We ran DFT (r2SCAN) on Pd<sub>3</sub>Zn(112) (space group I4/mmm) and found that its γ<sub>surf</sub> is 1.39 J/m2.
We ran r2SCAN+rVV10 on Nb<sub>3</sub>S<sub>2</sub>(001) (space group I4/mmm) and found that its γ<sub>surf</sub> is 0.29 J/m2.
We ran DFT (r2SCAN) on cubic Laves phase SrIr<sub>2</sub>(331) and found that its γ<sub>surf</sub> is 1.43 J/m2.
We ran r2SCAN+rVV10 on the (211) surface of CuInSnS4 (space group Imma) and found that its γ<sub>surf</sub> is 0.66 J/m2.
When Pt<sub>5</sub>Be<sub>3</sub>(104) (space group P4/mmm) is calculated with DFT (r2SCAN), the γ<sub>surf</sub> is 1.90 J/m2.
When the (110) surface of YPd2Si (space group Pnma) is calculated with DFT (r2SCAN), the γ<sub>surf</sub> is 1.42 J/m2.
When WC-type RuB(21-30) is calculated with r2SCAN+rVV10, the γ<sub>surf</sub> is 3.50 J/m2.
We ran DFT (r2SCAN) on ordered Ba<sub>0.875</sub>Sr<sub>0.125</sub>PtTeO<sub>6</sub>(10-10) (space group P312) (remark: may be polar) and found that its γ<sub>surf</sub> is 1.33 J/m2.
We ran DFT (r2SCAN) on Pd<sub>5</sub>B<sub>2</sub>(110) (space group C2/c) and found that its γ<sub>surf</sub> is 1.71 J/m2.
We ran DFT-PBEsol on La<sub>2</sub>C(10-17) (space group R-3m) and found that its γ<sub>surf</sub> is 0.72 J/m2.
When the (11-1) surface of Mn2Ga2Sn (space group C2/m) is calculated with DFT (r2SCAN), the γ<sub>surf</sub> is 0.76 J/m2.
When ordered BeTe<sub>0.75</sub>Se<sub>0.25</sub>(100) (space group P-4m2) is calculated with r2SCAN+rVV10, the γ<sub>surf</sub> is 0.58 J/m2.
When Ba<sub>4</sub>Fe<sub>4</sub>O<sub>11</sub>(001) (space group Amm2) is calculated with DFT (r2SCAN) (remark: perhaps lowered by a distortion), the γ<sub>surf</sub> is 0.78 J/m2.
When W<sub>31</sub>Ag(331) (space group Fm-3m) is calculated with DFT (r2SCAN), the γ<sub>surf</sub> is 3.59 J/m2.
We ran DFT (r2SCAN) on LN-type ZnSnO<sub>3</sub>(10-17) and found that its γ<sub>surf</sub> is 1.63 J/m2.
We ran r2SCAN+rVV10 on K<sub>2</sub>Ag<sub>2</sub>SnSe<sub>4</sub>(100) (space group P2/c) and found that its γ<sub>surf</sub> is 0.35 J/m2.
We ran DFT (r2SCAN) on the (10-11) surface of Li2CuGe2 (space group R-3m) and found that its γ<sub>surf</sub> is 0.24 J/m2.
When MnCo<sub>10</sub>B<sub>3</sub>(100) (space group Fm-3m) is calculated with DFT (r2SCAN), the γ<sub>surf</sub> is 2.59 J/m2.
We ran DFT (r2SCAN) on the (1-10) surface of Lu17Al6VO36 (space group P1) (remark: may be polar) and found that its γ<sub>surf</sub> is 1.64 J/m2.
We ran DFT (r2SCAN) on Zr<sub>6</sub>Ru<sub>7</sub>Al<sub>16</sub>(100) (space group Fm-3m) and found that its γ<sub>surf</sub> is 2.04 J/m2.
When LuAg<sub>8</sub>Mg<sub>16</sub>Ga<sub>7</sub>Te<sub>32</sub>(101) (space group I-42m) is calculated with DFT (r2SCAN), the γ<sub>surf</sub> is 0.39 J/m2.
When CoSbS(100) (space group Pbca) (no spin) is calculated with r2SCAN+rVV10, the γ<sub>surf</sub> is 1.34 J/m2.
When Ti<sub>6</sub>AlSb(210) (space group Pm-3) is calculated with DFT-PBEsol, the γ<sub>surf</sub> is 1.92 J/m2.
We ran DFT (LDA) on Y<sub>6</sub>C<sub>2</sub>N(100) (space group C2/m) and found that its γ<sub>surf</sub> is 1.11 J/m2.
We ran r2SCAN+rVV10 on AgCuZnSnTe<sub>4</sub>(110) (space group I-4) (remark: may be polar) and found that its γ<sub>surf</sub> is 0.50 J/m2.
When Ca<sub>2</sub>Zn<sub>5</sub>Si(211) (space group Amm2) is calculated with DFT (r2SCAN), the γ<sub>surf</sub> is 0.92 J/m2.
When Sc<sub>5</sub>ZrN<sub>4</sub>(100) (space group C2/m) is calculated with DFT (r2SCAN), the γ<sub>surf</sub> is 1.22 J/m2.
When the (001) surface of Sc7Ir2S2 (space group Imm2) is calculated with DFT (r2SCAN), the γ<sub>surf</sub> is 1.14 J/m2.
When Zr<sub>2</sub>MoIn(001) (space group P4/mmm) is calculated with DFT (r2SCAN), the γ<sub>surf</sub> is 1.47 J/m2.
We ran DFT (r2SCAN) on CaBe<sub>8</sub>Cd<sub>7</sub>Sn<sub>16</sub>P<sub>32</sub>(101) (space group P-4) and found that its γ<sub>surf</sub> is 0.81 J/m2.
When ThFe<sub>4</sub>Co(11-20) (space group P-6m2) is calculated with DFT (r2SCAN), the γ<sub>surf</sub> is 1.95 J/m2.
When Fe<sub>3</sub>Ni<sub>2</sub>(101) (space group I4/mmm) is calculated with DFT (r2SCAN), the γ<sub>surf</sub> is 2.56 J/m2.